We ran MGGAC on the (101) surface of CaCoSb2 [P4/nmm] (7.8 Å film) and found that its electron work function is 4.77 eV.
When Pt₉Li₂Ag [No. 164] is calculated with vdW-DF3-opt1, the DOS near EF (about ±0.4 eV) is 0.695 states/eV per atom and the ΔH_mix relative to Pt₃Ag (Pm3̄m) and Pt₃Li (Pm3̄m) is 10.99 meV/atom.
We ran vdW-DF-C09 on a Ni atom occupying a Ti lattice site (12-fold site) in Ti₅Se₄ [No. 87] (1 of 15 replaced) (remark: doubtful: it includes the strain energy of another functional's geometry) and found that its substitution energy E_sub is 0.95 eV.
When Mg2Pb5Se7 [P-1] is calculated with HISS+SOC, the computed widest DOS gap near the Fermi level EF is 0.685 eV and the computed HOMO-LUMO gap is 0.685 eV.
When ZnTa2O6 [Imm2] is calculated with r²SCAN, the unit cell dimension a is 5.625 Å, the unit-cell parameter b is 7.484 Å and the unit-cell parameter c is 5.152 Å.
When Mg₂V₂O₇(110) [No. 12] (5.0 Å thick) is calculated with HSE, the electron affinity χ is 4.06 eV.
When a sheet of CaSn2O3 [Pnma] (1 layer) is calculated with rVV10, the electron affinity χ is 2.85 eV.
When Ti₄CuAg₁₁ [No. 221] is calculated with r²SCAN (remark: doubtful: the cell and its end members may not have kept one structure), the ΔH_mix relative to TiCu₃ (Fm3̄m) and TiAg₃ (Fm3̄m) is 20.57 meV/atom.